{"formula": "Ba₂GeP₂", "sg": "P2₁/c, No. 14", "case": "(010) face, outermost layer Ba, subsurface Ba and 2 P", "xc": "r2SCAN+rVV10", "calculated energy gap at the surface [eV]": 0.66}
{"formula": "KSn₂Cl₅", "sg": "I4/mcm, No. 140", "case": "(001) face, outermost layer a half layer of K, subsurface 2 Cl", "xc": "r2SCAN+rVV10", "calculated energy gap at the surface [eV]": 3.16}
{"formula": "CuFeS₂", "sg": "I-42d, No. 122", "case": "(110) face, outermost layer CuFeS₂, subsurface CuFeS₂", "xc": "r²SCAN", "calculated energy gap at the surface [eV]": 0.48}
{"formula": "AgCd2GaS4", "sg": "Pmn21", "case": "(010) surface, ending in S over Ag", "xc": "r²SCAN", "calculated energy gap at the surface [eV]": 1.59}
{"formula": "MgZn₂S₃", "sg": "Cmc2₁, No. 36", "case": "(100) face, outermost layer ZnS, subsurface MgS", "xc": "r²SCAN", "calculated energy gap at the surface [eV]": 3.25}
{"formula": "corundum-type Mg₄Nb₂O₉", "case": "(10-10) face, outermost layer Mg₂O₂, subsurface O", "xc": "r²SCAN", "calculated energy gap at the surface [eV]": 3.99}
{"formula": "Cs2SnI6", "sg": "Fm-3m", "case": "(331) surface, ending in CsI3 over Sn", "xc": "r2SCAN+rVV10", "calculated energy gap at the surface [eV]": 0.00}
{"formula": "Ca₅Cu₆O₁₂", "sg": "P2/c, No. 13", "case": "(001) face, outermost layer a half layer of Cu, subsurface O and Ca", "xc": "r²SCAN", "calculated energy gap at the surface [eV]": 0.15}
{"formula": "Al₂SbAs", "sg": "I-42d, No. 122", "case": "(101) face, outermost layer a half layer of Al, subsurface As", "xc": "r2SCAN+rVV10", "calculated energy gap at the surface [eV]": 0.74}
{"formula": "Co-åkermanite (Ca₂CoSi₂O₇)", "case": "(110) face, outermost layer a half layer of Co, subsurface 2 O", "xc": "r2SCAN+U", "calculated energy gap at the surface [eV]": 2.89}
{"formula": "In₃GaSb₄", "sg": "I-42m, No. 121", "case": "(101) face, outermost layer a half layer of In, subsurface Sb", "xc": "r2SCAN+rVV10", "calculated energy gap at the surface [eV]": 0.16}
{"formula": "Ba₅Ir₂O₁₀", "sg": "C222₁, No. 20", "case": "(010) face, outermost layer Ba (out of Ba₃Ir₂), subsurface O, 4 O, Ba₂Ir₂ (out of Ba₃Ir₂) and 2 O", "xc": "r²SCAN", "calculated energy gap at the surface [eV]": 0.15}
{"formula": "MgNi₂O₃", "sg": "Immm, No. 71", "case": "(010) face, outermost layer MgNi₂O₃, subsurface MgNi₂O₃", "xc": "r2SCAN+U", "calculated energy gap at the surface [eV]": 3.16}
{"formula": "CaO₂", "sg": "C2/c, No. 15", "case": "(110) face, outermost layer CaO, subsurface 2 O", "xc": "r²SCAN", "calculated energy gap at the surface [eV]": 0.00}
{"formula": "KAl₂Br₇", "sg": "P2₁/c, No. 14", "case": "(010) face, outermost layer 2 Br, subsurface KBr₂", "xc": "r2SCAN+rVV10", "calculated energy gap at the surface [eV]": 4.77}
{"formula": "C₅H₆O₆U", "sg": "P2₁/c, No. 14", "case": "(010) face, outermost layer H, subsurface H, H, HC (out of H₃C), O, O (out of CO), a half layer of C, a half layer of C, a half layer of C, C (out of CO), 2 H (out of H₃C), 2 O and O", "xc": "r2SCAN+rVV10", "calculated energy gap at the surface [eV]": 2.90}
{"formula": "Bi3ScSe6", "sg": "P21/m", "case": "(001) surface, ending in Se over Se, Bi and Bi", "xc": "r2SCAN+rVV10", "calculated energy gap at the surface [eV]": 0.91}
{"formula": "MgPSeS₂", "sg": "C2/m, No. 12", "case": "(001) face, outermost layer Se, subsurface 2 S", "xc": "r2SCAN+rVV10", "calculated energy gap at the surface [eV]": 2.80}
{"formula": "Ni₃(BO₃)₂", "sg": "Pnnm, No. 58", "case": "(001) face, outermost layer Ni, subsurface 2 O", "xc": "r2SCAN+U", "calculated energy gap at the surface [eV]": 2.82}
{"formula": "Bi₂O₂Te", "sg": "I4/mmm, No. 139", "case": "(101) face, outermost layer Bi, subsurface O", "xc": "r²SCAN", "calculated energy gap at the surface [eV]": 0.13}
{"formula": "2H-CuInO2", "sg": "P63/mmc", "case": "(10-10) surface, ending in CuO2 over 2 In", "xc": "r²SCAN", "calculated energy gap at the surface [eV]": 0.67}
{"formula": "Y2SnTe4", "sg": "C2/m", "case": "(20-1) surface, ending in Te over Y", "xc": "r2SCAN+rVV10", "calculated energy gap at the surface [eV]": 0.62}
{"formula": "V₂P₄S₁₃", "sg": "P-1, No. 2", "case": "(011) face, outermost layer 2 S, subsurface 2 S and S", "xc": "r2SCAN+rVV10", "calculated energy gap at the surface [eV]": 0.57}
{"formula": "Rb₂Mn₃O₄", "sg": "C2/c, No. 15", "case": "(20-1) face, outermost layer O, subsurface MnO", "xc": "r2SCAN+U", "calculated energy gap at the surface [eV]": 1.07}
{"formula": "Li₃TaO₄", "sg": "P2/c, No. 13", "case": "(001) face, outermost layer Li₃TaO₄, subsurface Li₃TaO₄", "xc": "r²SCAN", "calculated energy gap at the surface [eV]": 4.69}
{"formula": "CaZn₂Sb₂", "sg": "P-3m1, No. 164", "case": "(10-11) face, outermost layer Zn, subsurface Sb", "xc": "r2SCAN+rVV10", "calculated energy gap at the surface [eV]": 0.15}
{"formula": "Y₃InO₆", "sg": "R-3, No. 148", "case": "(14-50) face, outermost layer O, subsurface YO", "xc": "r²SCAN", "calculated energy gap at the surface [eV]": 2.25}
{"formula": "La₃MoO₆", "sg": "R-3, No. 148", "case": "(10-11) face, outermost layer a half layer of Mo, subsurface O", "xc": "r2SCAN+U", "calculated energy gap at the surface [eV]": 1.58}
{"formula": "LaSi₃N₅", "sg": "P2₁2₁2₁, No. 19", "case": "(100) face, outermost layer La (out of La₂Si₆), subsurface N (out of 3 N), N, 2 N (out of 3 N), N, LaSi₆ (out of La₂Si₆) and N", "xc": "r²SCAN", "calculated energy gap at the surface [eV]": 2.72}
{"formula": "C2H8Cl2CuN4", "sg": "C2/c", "case": "(11-1) surface, ending in 3 N over H2N", "xc": "r2SCAN+rVV10", "calculated energy gap at the surface [eV]": 0.97}
{"formula": "tetragonal LaVO₄", "sg": "I4₁/amd, No. 141", "case": "(101) face, outermost layer La, subsurface 2 O", "xc": "r²SCAN", "calculated energy gap at the surface [eV]": 3.22}
{"formula": "KLaFe(CN)6", "sg": "P-31c", "case": "(10-10) surface, ending in 2 N over KLaN2", "xc": "r²SCAN", "calculated energy gap at the surface [eV]": 2.76}